crystal  space group  system  method  remark  result
ZrBi  Cmcm  r2SCAN-optimized geometry with lattice parameters a < b < c  LAK + Boltzmann transport with a constant mean free path  the same calculation in r2SCAN missed its lab check  Hall carrier density at 295 K from the absolute value of the average Hall coefficient 1.27 ×10²² cm⁻³; ratio of Hall mobility to mean free path (in nm) at 295 K 1.61 cm² V⁻¹ s⁻¹
orthorhombic tungsten monoboride  -  r2SCAN-relaxed structure, c < a < b  r2SCAN with spin–orbit coupling + Boltzmann transport with a constant mean free path  the same calculation in r2SCAN missed its lab check  Hall carrier density at 295 K from the absolute value of the average Hall coefficient 7.88 ×10²² cm⁻³; ratio of Hall mobility to mean free path (in nm) at 295 K 1.08 cm² V⁻¹ s⁻¹
La6Pd13Zn4  Im-3m  r2SCAN lattice parameters and atomic positions  r2SCAN with spin–orbit coupling + Boltzmann transport with a constant mean free path  the same calculation in r2SCAN missed its lab check  Hall carrier density at 295 K from the absolute value of the average Hall coefficient 1.98 ×10²² cm⁻³; ratio of Hall mobility to mean free path (in nm) at 295 K 1.12 cm² V⁻¹ s⁻¹
ZrIrSn  P-62m  r2SCAN lattice parameters and atomic positions  LAK + Boltzmann transport with a constant mean free path  the same calculation in r2SCAN missed its lab check; so anisotropic that a polycrystal's value can lie far from the mean; numerically unsure, as it hardly conducts in one direction  Hall carrier density at 295 K from the absolute value of the average Hall coefficient 0.0976 ×10²² cm⁻³
SrHg2  Imma  r2SCAN-optimized geometry with lattice parameters a < b < c  LAK + Boltzmann transport with a constant mean free path  the same calculation in r2SCAN missed its lab check  Hall carrier density at 295 K from the absolute value of the average Hall coefficient 2.43 ×10²² cm⁻³; ratio of Hall mobility to mean free path (in nm) at 295 K 1.38 cm² V⁻¹ s⁻¹
Zr3As2  Pnma  r2SCAN-optimized geometry with lattice parameters b < c < a  r2SCAN with spin–orbit coupling + Boltzmann transport with a constant mean free path  the same calculation in r2SCAN missed its lab check  Hall carrier density at 295 K from the absolute value of the average Hall coefficient 1.53 ×10²² cm⁻³; ratio of Hall mobility to mean free path (in nm) at 295 K 1.25 cm² V⁻¹ s⁻¹
epsilon-Cu3Sn  Pmmn  geometry optimized at the r²SCAN level, axis convention a < c < b  HSE06 + Boltzmann transport with a constant mean free path  the same calculation in r2SCAN missed its lab check  Hall carrier density at 295 K from the absolute value of the average Hall coefficient 5.03 ×10²² cm⁻³; ratio of Hall mobility to mean free path (in nm) at 295 K 1.25 cm² V⁻¹ s⁻¹
hcp hafnium metal  -  r2SCAN lattice parameters and atomic positions  r2SCAN with spin–orbit coupling + Boltzmann transport with a constant mean free path  the same calculation in r2SCAN missed its lab check  Hall carrier density at 295 K from the absolute value of the average Hall coefficient 4.60 ×10²² cm⁻³; ratio of Hall mobility to mean free path (in nm) at 295 K 0.949 cm² V⁻¹ s⁻¹
Sr2Pd3P3  Immm  r2SCAN-optimized geometry with lattice parameters a < b < c  r2SCAN with spin–orbit coupling + Boltzmann transport with a constant mean free path  the same calculation in r2SCAN missed its lab check; so anisotropic that a polycrystal's value can lie far from the mean  Hall carrier density at 295 K from the absolute value of the average Hall coefficient 1.23 ×10²² cm⁻³; ratio of Hall mobility to mean free path (in nm) at 295 K 1.79 cm² V⁻¹ s⁻¹
Rb5Cd2Tl11  Amm2  geometry optimized at the r²SCAN level, axis convention a < c < b  PBEsol + Boltzmann transport with a constant mean free path  the same calculation in r2SCAN missed its lab check; may not be converged; so anisotropic that a polycrystal's value can lie far from the mean  Hall carrier density at 295 K from the absolute value of the average Hall coefficient 0.315 ×10²² cm⁻³; ratio of Hall mobility to mean free path (in nm) at 295 K 3.41 cm² V⁻¹ s⁻¹
La6Ge3I5  C2/m  r2SCAN-optimized geometry with lattice parameters b < c < a  LAK + Boltzmann transport with a constant mean free path  the same calculation in r2SCAN missed its lab check; without dispersion, so weakly bound layers or chains may lie too far apart; so anisotropic that a polycrystal's value can lie far from the mean  Hall carrier density at 295 K from the absolute value of the average Hall coefficient 0.243 ×10²² cm⁻³; ratio of Hall mobility to mean free path (in nm) at 295 K 3.50 cm² V⁻¹ s⁻¹
LuAg4  I4/m  r2SCAN lattice parameters and atomic positions  LAK + Boltzmann transport with a constant mean free path  the same calculation in r2SCAN missed its lab check  Hall carrier density at 295 K from the absolute value of the average Hall coefficient 2.72 ×10²² cm⁻³; ratio of Hall mobility to mean free path (in nm) at 295 K 1.46 cm² V⁻¹ s⁻¹
Ni2ScAl  Fm-3m  r2SCAN lattice parameters and atomic positions  PBEsol + Boltzmann transport with a constant mean free path  the same calculation in r2SCAN missed its lab check  Hall carrier density at 295 K from the absolute value of the average Hall coefficient 4.91 ×10²² cm⁻³; ratio of Hall mobility to mean free path (in nm) at 295 K 1.42 cm² V⁻¹ s⁻¹
Mo2CoB2  Immm  r2SCAN structure, axes a < b < c  LAK + Boltzmann transport with a constant mean free path  the same calculation in r2SCAN missed its lab check  Hall carrier density at 295 K from the absolute value of the average Hall coefficient 8.32 ×10²² cm⁻³; ratio of Hall mobility to mean free path (in nm) at 295 K 0.731 cm² V⁻¹ s⁻¹
silver subfluoride (Ag2F)  P-3m1  r2SCAN lattice parameters and atomic positions  r2SCAN + Boltzmann transport with a constant mean free path  this method missed its lab check; so anisotropic that a polycrystal's value can lie far from the mean  Hall carrier density at 295 K from the absolute value of the average Hall coefficient 3.19 ×10²² cm⁻³; ratio of Hall mobility to mean free path (in nm) at 295 K 0.832 cm² V⁻¹ s⁻¹
Pd5TlAs  P4/mmm  r2SCAN lattice parameters and atomic positions  LAK + Boltzmann transport with a constant mean free path  the same calculation in r2SCAN missed its lab check  Hall carrier density at 295 K from the absolute value of the average Hall coefficient 2.69 ×10²² cm⁻³; ratio of Hall mobility to mean free path (in nm) at 295 K 0.705 cm² V⁻¹ s⁻¹
NiZnSb  F-43m  r2SCAN structure  LAK + Boltzmann transport with a constant mean free path  the same calculation in r2SCAN missed its lab check  Hall carrier density at 295 K from the absolute value of the average Hall coefficient 3.19 ×10²² cm⁻³; ratio of Hall mobility to mean free path (in nm) at 295 K 1.98 cm² V⁻¹ s⁻¹
Ir5Sn7  I4mm  r2SCAN lattice parameters and atomic positions  r2SCAN + Boltzmann transport with a constant mean free path  this method missed its lab check  Hall carrier density at 295 K from the absolute value of the average Hall coefficient 0.578 ×10²² cm⁻³; ratio of Hall mobility to mean free path (in nm) at 295 K 3.75 cm² V⁻¹ s⁻¹
B2 RhZn  -  r2SCAN lattice parameters and atomic positions  r2SCAN + Boltzmann transport with a constant mean free path  this method missed its lab check  Hall carrier density at 295 K from the absolute value of the average Hall coefficient 3.93 ×10²² cm⁻³; ratio of Hall mobility to mean free path (in nm) at 295 K 2.16 cm² V⁻¹ s⁻¹
Y3Pd2  R-3  r2SCAN lattice parameters and atomic positions  PBEsol + Boltzmann transport with a constant mean free path  the same calculation in r2SCAN missed its lab check; a lower, magnetic state may exist  Hall carrier density at 295 K from the absolute value of the average Hall coefficient 6.61 ×10²² cm⁻³; ratio of Hall mobility to mean free path (in nm) at 295 K 0.355 cm² V⁻¹ s⁻¹
LaMg4Cu  P-62m  r2SCAN lattice parameters and atomic positions  HSE06 + Boltzmann transport with a constant mean free path  the same calculation in r2SCAN missed its lab check; so anisotropic that a polycrystal's value can lie far from the mean  Hall carrier density at 295 K from the absolute value of the average Hall coefficient 1.53 ×10²² cm⁻³; ratio of Hall mobility to mean free path (in nm) at 295 K 2.15 cm² V⁻¹ s⁻¹
MAX-phase niobium gallium carbide  -  r2SCAN lattice parameters and atomic positions  r2SCAN + Boltzmann transport with a constant mean free path  this method missed its lab check; so anisotropic that a polycrystal's value can lie far from the mean  Hall carrier density at 295 K from the absolute value of the average Hall coefficient 14.0 ×10²² cm⁻³; ratio of Hall mobility to mean free path (in nm) at 295 K 0.337 cm² V⁻¹ s⁻¹
Zr6CoAs2  P-62m  r2SCAN lattice parameters and atomic positions  PBEsol + Boltzmann transport with a constant mean free path  the same calculation in r2SCAN missed its lab check; so anisotropic that a polycrystal's value can lie far from the mean  Hall carrier density at 295 K from the absolute value of the average Hall coefficient 2.41 ×10²² cm⁻³; ratio of Hall mobility to mean free path (in nm) at 295 K 1.75 cm² V⁻¹ s⁻¹
ScPtSi  Pnma  r2SCAN-optimized geometry with lattice parameters b < a < c  PBEsol + Boltzmann transport with a constant mean free path  the same calculation in r2SCAN missed its lab check; so anisotropic that a polycrystal's value can lie far from the mean  Hall carrier density at 295 K from the absolute value of the average Hall coefficient 2.32 ×10²² cm⁻³; ratio of Hall mobility to mean free path (in nm) at 295 K 1.57 cm² V⁻¹ s⁻¹